Calculated properties

Task: estimate the r2SCAN+D4 result for AsPO4 [Pnma].
Answer: ρ 3.75 g/cm³ and decomposition energy (negative if stable) -86 meV/atom

Q: What does hybrid DFT (HSE06) give for monoclinic CaAl2H8 [P2_1/c, No. 14]?
A: The formation energy per atom is -0.20 eV per atom.

Q: What does r2SCAN+rVV10 give for rhombohedral chromic bromide?
A: The interlayer slip barrier per unit area is 1.06 meV/Å² and the barrier height for layer gliding (at the higher-barrier gap where there are two) is 1.06 meV/Å².

Task: estimate the DFT (r2SCAN) result for the (111) face of fcc indium metal.
Answer: workfunction 3.90 eV
Measurements on In (tetragonal, I4/mmm) find a work function of 4.12 eV.